Computed values

Formula; Case; Method; Remark; Result
a free-standing (001) film of 6 cation layers cut from polar orthorhombic (Pca21) ZrO2; polar axis c, at +1.5% biaxial strain, with 1 × (OH⁻ added on the positive face and H⁺ added on the negative face) per 27 Å² cell; HSE06 on r²SCAN+rVV10 geometries; not checked against measurements; "surface energy (mean of both faces, relative to the equally strained crystal and free H2O at 0 K) 1.16 J/m²; energy relative to the bulk monoclinic (P21/c) phase without strain and free H2O at 0 K 419.0 meV per cation; energy of the equally strained crystal that it was cut from relative to the bulk monoclinic (P21/c) phase without strain 86.6 meV per cation"
freestanding HfO2 membrane with (010) faces and 6 cation layers, derived from the centrosymmetric Pbcn polymorph; pristine surface, indexed using lattice parameters 4.9, 5.7 and 5.2 Å; r²SCAN on r²SCAN+rVV10 geometries; not checked against measurements; "surface energy (mean of both faces) 1.53 J/m²; energy relative to the bulk monoclinic (P21/c) phase 499.0 meV per cation; energy of the crystal that it was cut from relative to the bulk monoclinic (P21/c) phase 92.7 meV per cation; magnitude of the difference between its faces' vacuum levels 0.00 eV"
freestanding Hf0.5Zr0.5O2 membrane with (111) faces and 5 cation layers, derived from the polar oIII polymorph (Pca2_1); polar axis c, Hf and Zr in alternate planes, at -1.5% biaxial strain, with 1 × (OH⁻ added on the positive face and H⁺ added on the negative face) per 44 Å² cell; r²SCAN+rVV10; not checked against measurements; "surface energy (mean of both faces, relative to the equally strained crystal and free H2O at 0 K) 1.13 J/m²; energy relative to the bulk monoclinic (P21/c) phase without strain and free H2O at 0 K 369.7 meV per cation; energy of the equally strained crystal that it was cut from relative to the bulk monoclinic (P21/c) phase without strain 58.1 meV per cation; energy change from the bare film (per pair of charges put on the faces, taking up H2O, negative if favorable) -2.629 eV"